1. amorphous Ga-Zn oxide (Ga:Zn = 2:1), Ga atom (bonded to 4 O; 3.29 Å from the defect) at an O vacancy holding two H (charge +2; as one H on metal and a hydroxyl; the missing O was bonded to 2 Ga and 1 Zn; nearest metals Ga at 1.7 Å, Zn at 2.0 Å, Ga at 2.5 Å, Zn at 2.9 Å and Ga at 3.1 Å): r²SCAN (remark: not checked against measurements; a learned potential made the glass; includes a lasting rearrangement of the glass; without the cell's charged background, about 0.2 eV higher per unit of positive charge; with the core hole its sign may differ) initial-state Ga 1s binding-energy shift (relative to its element's mean in the defect-free film) 0.53 eV, initial-state Ga 1s binding-energy shift (relative to the same atom without the defect) 0.15 eV
2. a-In–Ga–Zn–O with cation ratio In:Ga:Zn = 3:2:1, Ga atom (bonded to 4 O; to 5 O without the defect; 2.46 Å from the defect) at interstitial H (charge -1; as a hydroxyl; nearest metals Ga at 2.4 Å, Ga at 2.5 Å, In at 2.6 Å, In at 2.9 Å and Ga at 3.3 Å): r²SCAN (remark: not checked against measurements; a learned potential made the glass; metals trap two of the electrons, and in HSE06 such forms are almost never as stable as charge +1; without the cell's charged background, about 0.2 eV higher per unit of positive charge; with the core hole its sign may differ) initial-state Ga 1s binding-energy shift (relative to its element's mean in the defect-free film) -0.09 eV, initial-state Ga 1s binding-energy shift (relative to the same atom without the defect) 0.15 eV
3. a-InGaO (In:Ga = 1:5), Ga atom (bonded to 4 O; 3.24 Å from the defect) at interstitial H (charge +1; as a hydroxyl; nearest metals Ga at 2.4 Å, Ga at 2.6 Å, Ga at 2.9 Å, Ga at 2.9 Å and In at 3.1 Å): r²SCAN (remark: not checked against measurements; a learned potential made the glass; includes a lasting rearrangement of the glass; without the cell's charged background, about 0.2 eV higher per unit of positive charge; with the core hole its sign may differ) initial-state Ga 1s binding-energy shift (relative to its element's mean in the defect-free film) -0.31 eV, initial-state Ga 1s binding-energy shift (relative to the same atom without the defect) 0.01 eV
4. a-InGaZnO4 obtained at a quenching rate of 3 K ps⁻¹, Ga atom (bonded to 4 O; 2.41 Å from the defect) at interstitial H (charge -1; as a hydroxyl; nearest metals Ga at 2.4 Å, Zn at 2.4 Å, In at 2.5 Å, In at 2.8 Å and Ga at 3.3 Å): r²SCAN (remark: not checked against measurements; a learned potential made the glass; it may ionize in a larger cell; metals trap two of the electrons, and in HSE06 such forms are almost never as stable as charge +1; includes a lasting rearrangement of the glass; without the cell's charged background, about 0.2 eV higher per unit of positive charge; with the core hole its sign may differ) initial-state Ga 1s binding-energy shift (relative to its element's mean in the defect-free film) -0.07 eV, initial-state Ga 1s binding-energy shift (relative to the same atom without the defect) 0.08 eV
5. a-In–Ga–Zn–O with cation ratio In:Ga:Zn = 2:3:1, Ga atom (bonded to 4 O; 3.38 Å from the defect) at interstitial H (charge -1; as H on metal; nearest metals Ga at 1.5 Å, Ga at 2.5 Å, Ga at 2.7 Å, In at 2.9 Å and In at 3.2 Å): r²SCAN (remark: not checked against measurements; a learned potential made the glass; usually not the lowest form at this charge; without the cell's charged background, about 0.2 eV higher per unit of positive charge; with the core hole its sign may differ) initial-state Ga 1s binding-energy shift (relative to its element's mean in the defect-free film) -0.17 eV, initial-state Ga 1s binding-energy shift (relative to the same atom without the defect) -0.09 eV
6. a-GaZnO (Ga:Zn = 5:1), Ga atom (neighbours O at 1.83, 1.86 and 1.88 Å; H at 1.56 Å; nearest metal Ga at 3.19 Å; 1.56 Å from the defect) at an O vacancy holding one H (charge +1; as H on metal; the missing O was bonded to 3 Ga; nearest metals Ga at 1.7 Å, Ga at 2.3 Å, Ga at 2.5 Å, Ga at 2.9 Å and Ga at 3.3 Å): r²SCAN (remark: not checked against measurements; a learned potential made the glass; without the cell's charged background, about 0.2 eV higher per unit of positive charge; with the core hole its sign may differ) initial-state Ga 1s binding-energy shift (relative to its element's mean in the defect-free film) -0.53 eV, initial-state Ga 1s binding-energy shift (relative to the same atom without the defect) 0.06 eV
7. amorphous In-Ga oxide (In:Ga = 1:2), Ga atom (with a share of the trapped electrons; neighbours O at 1.90, 1.91 and 1.95 Å; nearest metal In at 2.69 Å; 1.46 Å from the defect) at an O vacancy holding one H (charge -1; as H on metal; the missing O was bonded to 1 In and 2 Ga; nearest metals Ga at 1.5 Å, In at 1.6 Å, Ga at 2.3 Å, Ga at 3.3 Å and In at 3.4 Å): r²SCAN (remark: not checked against measurements; a learned potential made the glass; metals trap two of the electrons, and in HSE06 such forms are almost never as stable as charge +1; without the cell's charged background, about 0.2 eV higher per unit of positive charge; with the core hole its sign may differ) initial-state Ga 1s binding-energy shift (relative to its element's mean in the defect-free film) -0.07 eV, initial-state Ga 1s binding-energy shift (relative to the same atom without the defect) 0.05 eV
8. a-In–Ga–Zn–O with cation ratio In:Ga:Zn = 1:2:1, Ga atom (bonded to 4 O; 3.83 Å from the defect) at an O vacancy (charge +2; the missing O was bonded to 1 In, 1 Ga and 2 Zn; nearest metals Ga at 2.5 Å, In at 2.6 Å, Zn at 2.6 Å, Zn at 3.4 Å and Ga at 3.5 Å): r²SCAN (remark: not checked against measurements; a learned potential made the glass; without the cell's charged background, about 0.2 eV higher per unit of positive charge; with the core hole its sign may differ) initial-state Ga 1s binding-energy shift (relative to its element's mean in the defect-free film) -0.14 eV, initial-state Ga 1s binding-energy shift (relative to the same atom without the defect) 0.11 eV
9. amorphous In-Ga-Zn oxide (In:Ga:Zn = 1:4:1), Ga atom (bonded to 4 O; 4.00 Å from the defect) at an O vacancy with one H 2.5 Å away (charge +1; as H on metal; the missing O was bonded to 3 Ga; the metals nearest to the vacant site are Ga at 1.8 Å, Ga at 2.2 Å, Ga at 2.3 Å, Zn at 2.8 Å and Ga at 3.1 Å): r²SCAN (remark: not checked against measurements; a learned potential made the glass; without the cell's charged background, about 0.2 eV higher per unit of positive charge; with the core hole its sign may differ) initial-state Ga 1s binding-energy shift (relative to its element's mean in the defect-free film) 0.25 eV, initial-state Ga 1s binding-energy shift (relative to the same atom without the defect) -0.21 eV
10. non-crystalline Ga2O3, Ga atom (neighbours O at 1.84, 1.89, 1.91, 1.94 and 2.12 Å; nearest metal Ga at 2.84 Å; 1.95 Å from the defect) at an O vacancy (charge +2; the missing O was bonded to 3 Ga; nearest metals Ga at 1.9 Å, Ga at 1.9 Å, Ga at 2.0 Å, Ga at 3.1 Å and Ga at 3.2 Å): r²SCAN (remark: not checked against measurements; a learned potential made the glass; without the cell's charged background, about 0.2 eV higher per unit of positive charge; with the core hole its sign may differ) initial-state Ga 1s binding-energy shift (relative to its element's mean in the defect-free film) 0.35 eV, initial-state Ga 1s binding-energy shift (relative to the same atom without the defect) 0.51 eV
11. a-In–Ga–Zn–O with cation ratio In:Ga:Zn = 2:1:2, Ga atom (bonded to 4 O; 3.30 Å from the defect) at an O vacancy with one H 2.9 Å away (charge -1; as H on metal; the missing O was bonded to 2 Ga and 1 Zn; the metals nearest to the vacant site are In at 2.1 Å, In at 2.1 Å, Zn at 2.2 Å, Zn at 3.3 Å and Ga at 3.4 Å): r²SCAN (remark: not checked against measurements; a learned potential made the glass; it may ionize in a larger cell; metals trap two of the electrons, and in HSE06 such forms are almost never as stable as charge +1; includes a lasting rearrangement of the glass; without the cell's charged background, about 0.2 eV higher per unit of positive charge; with the core hole its sign may differ) initial-state Ga 1s binding-energy shift (relative to its element's mean in the defect-free film) -0.20 eV, initial-state Ga 1s binding-energy shift (relative to the same atom without the defect) 0.08 eV
12. amorphous In-Ga-Zn oxide (In:Ga:Zn = 1:3:2), Ga atom (bonded to 5 O; to 4 O without the defect; 3.44 Å from the defect) at an O vacancy holding one H (charge +1; as H on metal; the missing O was bonded to 3 Ga; nearest metals Ga at 1.8 Å, Ga at 1.8 Å, Ga at 3.3 Å, Ga at 3.4 Å and Ga at 3.4 Å): r²SCAN (remark: not checked against measurements; a learned potential made the glass; without the cell's charged background, about 0.2 eV higher per unit of positive charge; with the core hole its sign may differ) initial-state Ga 1s binding-energy shift (relative to its element's mean in the defect-free film) -0.61 eV, initial-state Ga 1s binding-energy shift (relative to the same atom without the defect) -0.59 eV
13. a-In–Ga–Zn–O with cation ratio In:Ga:Zn = 1:1:2, Ga atom (bonded to 4 O; 2.74 Å from the defect) at interstitial H (charge -1; as a hydroxyl; nearest metals Zn at 2.5 Å, Zn at 2.6 Å, Ga at 2.7 Å, In at 2.9 Å and Zn at 3.0 Å): r²SCAN (remark: not checked against measurements; a learned potential made the glass; metals trap two of the electrons, and in HSE06 such forms are almost never as stable as charge +1; includes a lasting rearrangement of the glass; without the cell's charged background, about 0.2 eV higher per unit of positive charge; with the core hole its sign may differ) initial-state Ga 1s binding-energy shift (relative to its element's mean in the defect-free film) 0.01 eV, initial-state Ga 1s binding-energy shift (relative to the same atom without the defect) 0.12 eV
14. a-InGaO (In:Ga = 2:1), Ga atom (bonded to 4 O; 3.32 Å from the defect) at interstitial H (charge -1; as a hydroxyl; nearest metals In at 2.4 Å, In at 2.5 Å, In at 2.5 Å, In at 2.9 Å and Ga at 3.2 Å): r²SCAN (remark: not checked against measurements; a learned potential made the glass; it may ionize in a larger cell; metals trap two of the electrons, and in HSE06 such forms are almost never as stable as charge +1; includes a lasting rearrangement of the glass; without the cell's charged background, about 0.2 eV higher per unit of positive charge; with the core hole its sign may differ) initial-state Ga 1s binding-energy shift (relative to its element's mean in the defect-free film) 0.22 eV, initial-state Ga 1s binding-energy shift (relative to the same atom without the defect) 0.25 eV
15. a-GaZnO (Ga:Zn = 1:2), Ga atom (bonded to 4 O; 3.62 Å from the defect) at interstitial H (charge -1; as a hydroxyl; nearest metals Zn at 2.4 Å, Zn at 2.5 Å, Ga at 2.6 Å, Zn at 2.7 Å and Ga at 3.2 Å): r²SCAN (remark: not checked against measurements; a learned potential made the glass; the structure isn't a minimum in HSE06; metals trap two of the electrons, and in HSE06 such forms are almost never as stable as charge +1; includes a lasting rearrangement of the glass; without the cell's charged background, about 0.2 eV higher per unit of positive charge; with the core hole its sign may differ) initial-state Ga 1s binding-energy shift (relative to its element's mean in the defect-free film) -0.40 eV, initial-state Ga 1s binding-energy shift (relative to the same atom without the defect) 0.21 eV